Simulation summary

[rev-vdW-DF2] amorphous SiO2 with 4.1 OH/nm², band of the bend of OH bonded to Hf and Si (the lower in wavenumber of 2 such; one mode per cell) at the reacting site before the step (O)2HfCl2* + H2O → (O)2HfCl(OH)* + HCl (earlier: HfCl4 binds at O-H and loses Cl as HCl, then the grafted group loses Cl as HCl to another O-H), cell area 1.5 nm² (remark: not checked against measurements; one small patch, and a learned potential made the glass; less sure, as it couples to atoms that were held): infrared band strength per cell for out-of-plane polarisation = 12 km/mol